Q: What does PBEsol+U give for Hg4CdSe4Te [No. 44]?
A: The calculated band gap Eg is 0.00 eV.

Task: estimate the hybrid DFT (HSE06) result for BaSrCdAs2 [No. 36].
Answer: calculated band gap Eg 1.24 eV

Q: What does rev-vdW-DF2 give for Mg3GeO [No. 74]?
A: The calculated band gap Eg is 0.00 eV.

Q: What does DFT (LDA) give for LaScCuSi2 [No. 119]?
A: The calculated band gap Eg is 0.00 eV.

Task: estimate the DFT (r2SCAN) result for In3V2NiSe6 [No. 189].
Answer: calculated band gap Eg 0.00 eV

Q: What does HISS give for Hf2Mn3Ga [No. 166]?
A: The calculated band gap Eg is 0.00 eV.

Q: What does hybrid DFT (HSE06) give for SrSiF6 [No. 148]?
A: The calculated band gap Eg is 9.91 eV.

Task: estimate the hybrid DFT (HSE06) result for Ni2B [No. 140].
Answer: calculated band gap Eg 0.00 eV
Measurements on it find a band gap of 0 eV (metallic, no gap).

Task: estimate the rSCAN result for Na3YO3 [No. 221] (on the lattice of Na3LaO3).
Answer: calculated band gap Eg 1.97 eV

Q: What does B3LYP give for K2ZnGeCl6 [No. 146] (+3% biaxial strain in the (10-10) plane, other dimensions held)?
A: The calculated band gap Eg is 5.19 eV.

Task: estimate the rSCAN result for ScBrI2 [Cm].
Answer: calculated band gap Eg 2.69 eV

Q: What does DD-r2SCANH give for Ga3AlPAs3 [No. 25]?
A: The calculated band gap Eg is 1.94 eV.